Relaxed structures from a DFT study of CH2CHCH2 adsorbed on Ni-terminated δ-Ni2Si(100) (axes b < a < c) precovered with 1.9 Cl per nm²

They can include metastable forms and reference structures, such as a clean host or a free molecule. Learned potentials proposed many of the starting structures, and made any amorphous part.

A slab (C3Cl2H5Ni48Si24), relaxed in rev-vdW-DF2 with the first 32 atoms held:
82
Lattice="10.2355 0 0 -0.551 10.2207 0 0 0 22.5" pbc="T T F"
Ni 0.311 1.679 6
Ni 7.85 4.234 6
Ni 5.154 6.789 6
Ni 2.457 9.344 6
Ni 4.737 0.949 6.646
Ni 2.041 3.504 6.646
Ni 9.58 6.059 6.646
Ni 6.883 8.614 6.646
Si 9.008 0.055 6.872
Si 6.311 2.61 6.872
Si 3.615 5.165 6.872
Si 0.918 7.72 6.872
Si 2.542 1.332 7.232
Si -0.155 3.887 7.232
Si 7.384 6.443 7.232
Si 4.687 8.998 7.232
Ni 8.507 2.226 7.459
Ni 5.81 4.782 7.459
Ni 3.114 7.337 7.459
Ni 0.417 9.892 7.459
Ni 6.777 0.401 8.104
Ni 4.081 2.956 8.104
Ni 1.384 5.511 8.104
Ni 8.923 8.067 8.104
Ni 0.762 2.154 8.508
Ni 8.3 4.709 8.508
Ni 5.604 7.264 8.508
Ni 2.907 9.819 8.508
Ni 9.268 0.329 9.154
Ni 6.571 2.884 9.154
Ni 3.874 5.439 9.154
Ni 1.178 7.994 9.154
Si 4.995 1.22 9.34
Si 2.291 3.769 9.259
Si 9.831 6.323 9.26
Si 7.141 8.887 9.338
Si 8.739 2.47 9.74
Si 6.051 5.027 9.777
Si 3.361 7.596 9.75
Si 0.648 10.145 9.777
Ni 2.77 1.588 9.908
Ni 0.073 4.127 9.879
Ni 7.626 6.686 9.91
Ni 4.944 9.267 9.933
Ni 7.236 0.888 10.649
Ni 4.488 3.398 10.552
Ni 1.806 5.956 10.568
Ni 9.341 8.498 10.552
Ni 5.226 6.869 11.046
Ni 2.533 9.416 11.039
Ni 0.251 1.705 11.112
Ni 7.883 4.176 11.111
Ni 1.978 3.508 11.465
Ni 9.587 5.994 11.466
Ni 4.712 0.983 11.59
Ni 6.924 8.604 11.59
Si 3.571 5.159 11.935
Si 0.915 7.671 11.935
Si 6.226 2.582 12.103
Si 8.437 10.198 12.121
Si 2.511 1.326 12.212
Si 10.021 3.82 12.178
Ni 5.778 4.782 12.223
Si 7.38 6.415 12.21
Ni 3.129 7.351 12.201
Si 4.721 9.031 12.247
Ni 0.422 9.854 12.218
Ni 8.438 2.165 12.617
Ni 6.752 0.361 13.047
Ni 3.914 3.024 12.956
Ni 1.305 5.425 13.025
Ni 9.005 7.904 12.954
Cl 2.629 4.073 14.517
Cl -0.119 6.674 14.52
C 8.213 1.836 14.638
C 6.946 1.197 14.93
H 9.111 1.261 14.894
H 8.272 2.897 14.917
C 6.197 10.029 15.027
H 6.088 1.855 15.11
H 7.049 9.355 15.146
H 5.239 9.653 15.389

A slab (C3Cl2H5Ni48Si24), relaxed in rev-vdW-DF2 with the first 32 atoms held:
82
Lattice="10.2355 0 0 -0.551 10.2207 0 0 0 22.5" pbc="T T F"
Ni 0.311 1.679 6
Ni 7.85 4.234 6
Ni 5.154 6.789 6
Ni 2.457 9.344 6
Ni 4.737 0.949 6.646
Ni 2.041 3.504 6.646
Ni 9.58 6.059 6.646
Ni 6.883 8.614 6.646
Si 9.008 0.055 6.872
Si 6.311 2.61 6.872
Si 3.615 5.165 6.872
Si 0.918 7.72 6.872
Si 2.542 1.332 7.232
Si -0.155 3.887 7.232
Si 7.384 6.443 7.232
Si 4.687 8.998 7.232
Ni 8.507 2.226 7.459
Ni 5.81 4.782 7.459
Ni 3.114 7.337 7.459
Ni 0.417 9.892 7.459
Ni 6.777 0.401 8.104
Ni 4.081 2.956 8.104
Ni 1.384 5.511 8.104
Ni 8.923 8.067 8.104
Ni 0.762 2.154 8.508
Ni 8.3 4.709 8.508
Ni 5.604 7.264 8.508
Ni 2.907 9.819 8.508
Ni 9.268 0.329 9.154
Ni 6.571 2.884 9.154
Ni 3.874 5.439 9.154
Ni 1.178 7.994 9.154
Si 7.134 8.871 9.22
Si 4.995 1.22 9.324
Si 2.293 3.777 9.308
Si 9.834 6.332 9.336
Si 6.042 5.029 9.738
Si 8.741 2.488 9.776
Si 3.337 7.575 9.796
Si 0.66 10.14 9.764
Ni 2.796 1.594 9.906
Ni 0.074 4.144 9.926
Ni 7.618 6.682 9.898
Ni 4.92 9.242 9.885
Ni 7.188 0.853 10.544
Ni 4.552 3.412 10.625
Ni 1.74 5.972 10.579
Ni 9.378 8.476 10.563
Ni 2.521 9.43 11.034
Ni 0.397 1.748 11.056
Ni 7.782 4.281 11.094
Ni 5.182 6.729 11.116
Ni 6.853 8.575 11.398
Ni 2.06 3.515 11.537
Ni 4.784 0.912 11.574
Ni 9.511 6.05 11.589
Si 9.025 0.047 11.85
Si 3.568 5.144 12.034
Si 6.295 2.523 12.101
Si 2.579 1.352 12.224
Ni 8.522 2.224 12.216
Si -0.135 3.904 12.238
Si 7.32 6.403 12.21
Ni 3.05 7.356 12.207
Si 0.776 7.645 12.234
Si 4.683 8.959 12.198
Ni 0.44 9.879 12.219
Ni 5.747 4.709 12.602
Ni 6.897 0.213 12.933
Ni 4.061 2.903 13.035
Ni 1.384 5.506 13.001
Ni 8.717 8.146 12.951
Cl 7.433 9.209 14.528
C 5.099 4.326 14.611
H 6.138 4.61 14.842
H 4.352 5.096 14.84
C 4.738 2.97 14.938
C 3.403 2.519 14.955
H 5.545 2.253 15.124
H 2.584 3.236 15.073
Cl 1.508 5.612 15.132
H 3.201 1.488 15.252

A slab (C3Cl2H5Ni48Si24), relaxed in rev-vdW-DF2 with the first 32 atoms held:
82
Lattice="10.2355 0 0 -0.551 10.2207 0 0 0 22.5" pbc="T T F"
Ni 0.311 1.679 6
Ni 7.85 4.234 6
Ni 5.154 6.789 6
Ni 2.457 9.344 6
Ni 4.737 0.949 6.646
Ni 2.041 3.504 6.646
Ni 9.58 6.059 6.646
Ni 6.883 8.614 6.646
Si 9.008 0.055 6.872
Si 6.311 2.61 6.872
Si 3.615 5.165 6.872
Si 0.918 7.72 6.872
Si 2.542 1.332 7.232
Si -0.155 3.887 7.232
Si 7.384 6.443 7.232
Si 4.687 8.998 7.232
Ni 8.507 2.226 7.459
Ni 5.81 4.782 7.459
Ni 3.114 7.337 7.459
Ni 0.417 9.892 7.459
Ni 6.777 0.401 8.104
Ni 4.081 2.956 8.104
Ni 1.384 5.511 8.104
Ni 8.923 8.067 8.104
Ni 0.762 2.154 8.508
Ni 8.3 4.709 8.508
Ni 5.604 7.264 8.508
Ni 2.907 9.819 8.508
Ni 9.268 0.329 9.154
Ni 6.571 2.884 9.154
Ni 3.874 5.439 9.154
Ni 1.178 7.994 9.154
Si 2.283 3.768 9.218
Si 4.998 1.218 9.327
Si 9.834 6.33 9.336
Si 7.145 8.88 9.324
Si 8.737 2.475 9.74
Si 6.054 5.027 9.766
Si 3.351 7.589 9.77
Si 0.642 10.13 9.798
Ni 2.773 1.572 9.878
Ni 0.069 4.131 9.892
Ni 7.629 6.686 9.936
Ni 4.936 9.265 9.911
Ni 4.493 3.376 10.534
Ni 7.227 0.885 10.632
Ni 1.751 5.996 10.566
Ni 9.364 8.46 10.563
Ni 2.532 9.403 11.032
Ni 0.229 1.686 11.12
Ni 7.889 4.19 11.099
Ni 5.231 6.87 11.069
Ni 1.987 3.453 11.39
Ni 4.691 0.975 11.576
Ni 9.57 5.993 11.584
Ni 6.896 8.624 11.553
Si 3.586 5.171 11.835
Si 8.988 0.008 12.108
Si 6.213 2.572 12.083
Si 2.485 1.305 12.188
Si -0.19 3.826 12.204
Ni 5.77 4.762 12.193
Ni 3.106 7.352 12.217
Si 4.707 9.026 12.233
Ni 0.428 9.807 12.218
Si 7.358 6.398 12.266
Si 0.861 7.564 12.282
Ni 8.424 2.183 12.607
Ni 3.862 3.05 12.923
Ni 1.481 5.301 12.947
Ni 8.914 8.042 12.937
Ni 6.732 0.373 13.024
Cl 2.587 4.063 14.536
Cl 7.816 6.824 14.509
C 8.207 1.814 14.625
C 6.907 1.24 14.9
H 9.074 1.195 14.887
H 8.317 2.87 14.907
C 6.081 10.085 15.005
H 6.082 1.945 15.056
H 6.888 9.362 15.142
H 5.096 9.769 15.351

A slab (C3Cl2H5Ni48Si24), relaxed in rev-vdW-DF2 with the first 32 atoms held:
82
Lattice="10.2355 0 0 -0.551 10.2207 0 0 0 22.5" pbc="T T F"
Ni 0.311 1.679 6
Ni 7.85 4.234 6
Ni 5.154 6.789 6
Ni 2.457 9.344 6
Ni 4.737 0.949 6.646
Ni 2.041 3.504 6.646
Ni 9.58 6.059 6.646
Ni 6.883 8.614 6.646
Si 9.008 0.055 6.872
Si 6.311 2.61 6.872
Si 3.615 5.165 6.872
Si 0.918 7.72 6.872
Si 2.542 1.332 7.232
Si -0.155 3.887 7.232
Si 7.384 6.443 7.232
Si 4.687 8.998 7.232
Ni 8.507 2.226 7.459
Ni 5.81 4.782 7.459
Ni 3.114 7.337 7.459
Ni 0.417 9.892 7.459
Ni 6.777 0.401 8.104
Ni 4.081 2.956 8.104
Ni 1.384 5.511 8.104
Ni 8.923 8.067 8.104
Ni 0.762 2.154 8.508
Ni 8.3 4.709 8.508
Ni 5.604 7.264 8.508
Ni 2.907 9.819 8.508
Ni 9.268 0.329 9.154
Ni 6.571 2.884 9.154
Ni 3.874 5.439 9.154
Ni 1.178 7.994 9.154
Si 2.287 3.763 9.219
Si 4.996 1.218 9.331
Si 7.148 8.876 9.337
Si 9.824 6.336 9.351
Si 8.72 2.464 9.797
Si 6.051 5.024 9.758
Si 3.351 7.585 9.771
Si 0.639 10.124 9.795
Ni 2.767 1.569 9.88
Ni 0.075 4.137 9.884
Ni 4.931 9.256 9.9
Ni 7.624 6.69 9.979
Ni 4.502 3.339 10.541
Ni 7.169 0.821 10.6
Ni 1.76 5.99 10.558
Ni 9.353 8.491 10.591
Ni 7.926 4.322 11.039
Ni 5.244 6.869 11.049
Ni 2.534 9.403 11.032
Ni 0.337 1.724 11.069
Ni 2.02 3.495 11.401
Ni 4.696 0.961 11.579
Ni 9.594 6.046 11.612
Ni 6.926 8.611 11.58
Si 3.618 5.18 11.84
Ni 5.797 4.731 12.121
Si 8.972 0.029 12.202
Si 2.523 1.35 12.201
Ni 8.46 2.237 12.213
Si 6.203 2.534 12.235
Si -0.166 3.883 12.205
Ni 3.125 7.35 12.216
Si 0.901 7.619 12.229
Si 4.732 9.002 12.208
Ni 0.45 9.879 12.211
Si 7.372 6.437 12.391
Ni 6.745 0.388 13.021
Ni 3.897 3.065 12.956
Ni 1.513 5.337 12.955
Ni 9.026 8.12 12.992
C 7.294 6.432 14.368
Cl 2.624 4.122 14.541
H 6.43 7.054 14.648
H 7.169 5.405 14.74
C 8.602 7.039 14.752
H 9.43 6.34 14.905
C 8.796 8.387 15.033
Cl 6.404 0.278 15.126
H 7.944 9.061 15.159
H 9.75 8.712 15.454

A slab (Cl2Ni48Si24), relaxed in rev-vdW-DF2 with the first 32 atoms held:
74
Lattice="10.2355 0 0 -0.551 10.2207 0 0 0 22.5" pbc="T T F"
Ni 0.311 1.679 6
Ni 7.85 4.234 6
Ni 5.154 6.789 6
Ni 2.457 9.344 6
Ni 4.737 0.949 6.646
Ni 2.041 3.504 6.646
Ni 9.58 6.059 6.646
Ni 6.883 8.614 6.646
Si 9.008 0.055 6.872
Si 6.311 2.61 6.872
Si 3.615 5.165 6.872
Si 0.918 7.72 6.872
Si 2.542 1.332 7.232
Si -0.155 3.887 7.232
Si 7.384 6.443 7.232
Si 4.687 8.998 7.232
Ni 8.507 2.226 7.459
Ni 5.81 4.782 7.459
Ni 3.114 7.337 7.459
Ni 0.417 9.892 7.459
Ni 6.777 0.401 8.104
Ni 4.081 2.956 8.104
Ni 1.384 5.511 8.104
Ni 8.923 8.067 8.104
Ni 0.762 2.154 8.508
Ni 8.3 4.709 8.508
Ni 5.604 7.264 8.508
Ni 2.907 9.819 8.508
Ni 9.268 0.329 9.154
Ni 6.571 2.884 9.154
Ni 3.874 5.439 9.154
Ni 1.178 7.994 9.154
Si 2.291 3.763 9.222
Si 9.831 6.338 9.339
Si 7.14 8.889 9.329
Si 5.002 1.216 9.364
Si 8.718 2.467 9.799
Si 6.044 5.016 9.768
Si 3.344 7.58 9.776
Si 0.637 10.124 9.797
Ni 2.774 1.567 9.893
Ni 0.074 4.134 9.875
Ni 7.624 6.697 9.923
Ni 4.918 9.246 9.926
Ni 7.18 0.835 10.544
Ni 4.527 3.341 10.558
Ni 1.75 5.986 10.565
Ni 9.342 8.49 10.578
Ni 7.909 4.322 11.045
Ni 2.506 9.383 11.036
Ni 0.305 1.696 11.094
Ni 5.232 6.847 11.064
Ni 2.004 3.473 11.397
Ni 4.673 0.95 11.62
Ni 9.592 6.035 11.589
Ni 6.903 8.6 11.558
Si 3.607 5.153 11.844
Si 8.96 0.026 12.237
Si 2.486 1.313 12.204
Ni 8.411 2.236 12.232
Si -0.179 3.86 12.184
Ni 5.798 4.732 12.19
Ni 3.107 7.327 12.211
Si 4.7 8.994 12.249
Ni 0.406 9.828 12.23
Si 7.362 6.41 12.269
Si 0.873 7.6 12.283
Si 6.149 2.519 12.358
Ni 6.753 0.361 12.902
Ni 3.857 3.048 12.964
Ni 1.484 5.316 12.957
Ni 8.914 8.057 12.976
Cl 2.573 4.093 14.546
Cl 7.77 6.809 14.484
